At the r²SCAN+rVV10 level, the SiCl4 adsorption complex on an isolated two-dimensional MoS2 single layer (non-dissociative adsorption, θ = 0.72 nm⁻²) shows a net charge of the adsorbed species by Bader partitioning of 0.00 e and a vacuum level shift ΔE_vac due to adsorption of -0.05 eV.
According to r²SCAN+rVV10, HF/α-cristobalite SiO2(101) with 4.9 Si–CH3 nm⁻² (non-dissociative adsorption, θ = 0.61 nm⁻²) has a net charge of the adsorbed species by Bader partitioning of -0.04 e and a vacuum level shift ΔE_vac due to adsorption of 0.21 eV.
According to rev-vdW-DF2, cyclo[CCCHCHCH] adsorbed on Ni/Si-terminated NiSi(111) precovered with 13.0 Si per nm² (supercell area of 1.16 nm²) has a net charge of the adsorbed species by Bader analysis of -1.97 e, an adsorption-induced work function shift Δφ of -0.25 eV and a highest harmonic wavenumber of the adsorbate of 3127 1/cm.
According to r²SCAN+rVV10, BuNH2 adsorbed on bare W(110) (non-dissociative adsorption, θ = 0.88 nm⁻²) has a net charge of the adsorbed species by Bader partitioning of 0.01 e and a ΔWF on adsorption of -1.14 eV.
According to rev-vdW-DF2, CH4 on the (0001) surface of ruthenium precovered with 13.8 CH species per nm² (supercell area of 1.02 nm²) has a net charge of the adsorbed species by Bader analysis of -0.01 e, an adsorption-induced work function shift Δφ of 0.02 eV and a highest harmonic wavenumber of the adsorbate of 3058 1/cm.
At the r²SCAN+rVV10 level, WF6 on fluorinated α-Al2O3(0001) with 15.3 bridging F/nm² (non-dissociative adsorption, θ = 0.73 nm⁻²) shows a net charge of the adsorbed species by Bader partitioning of 0.00 e and a vacuum level shift ΔE_vac due to adsorption of -0.01 eV.
According to rev-vdW-DF2, C2 adsorbed on the Al/Co-terminated CoAl(110) surface (remark: the program warned about an electronic state) has a net charge of the adsorbed species by Bader analysis of -1.75 e, a ΔΦ (after minus before adsorption) at one adsorbate per 0.91 nm² of 0.23 eV and a highest harmonic wavenumber of the adsorbate of 1585 1/cm.
According to r²SCAN+rVV10, Ti(NMe2)4 adsorbed on Mo(110), with half a layer of O in threefold hollows (2×1) (non-dissociative adsorption, θ = 0.89 nm⁻²) (remark: at best metastable, as a reacted form is lower in r2SCAN+rVV10) has a net charge of the adsorbed species by Bader partitioning of 0.26 e and a ΔWF on adsorption of -1.60 eV.
According to r²SCAN+rVV10, Hf(NMe2)4 adsorbed on fluorinated β-Ga2O3(010), with 2.9 terminal F and 8.7 bridging F per nm² (non-dissociative adsorption, θ = 0.73 nm⁻²) (remark: the surface is metastable, as it has a lower form; a bond of the surface opens) has a net charge of the adsorbed species by Bader partitioning of 0.50 e and a vacuum level shift ΔE_vac due to adsorption of -1.74 eV.
According to r²SCAN+rVV10, NH3 adsorbed on fluorinated hexagonal La2O3(0001), with 15.0 F per nm² (non-dissociative adsorption, θ = 0.83 nm⁻²) (remark: one of several forms of this termination; the surface is metastable, as it has a lower form) has a net charge of the adsorbed species by Bader partitioning of 0.08 e and a vacuum level shift ΔE_vac due to adsorption of -0.76 eV.
According to r²SCAN+rVV10, SiBr4 adsorbed on bare Ir(111) (coverage 0.98 per nm², intact) (remark: at best metastable, as a reacted form is lower in r2SCAN+rVV10) has a net charge of the adsorbed species by Bader partitioning of -0.02 e and a ΔWF on adsorption of -0.24 eV.
According to r²SCAN+rVV10, TiN(111) with 1 ML NH on the next N sites and adsorbed O3 (non-dissociative adsorption, θ = 1.08 nm⁻²) (remark: an idealized termination; at best metastable, as a reacted form is lower in r2SCAN+rVV10; a bond of the surface opens) has a net charge of the adsorbed species by Bader partitioning of -1.23 e and a ΔWF on adsorption of 1.68 eV.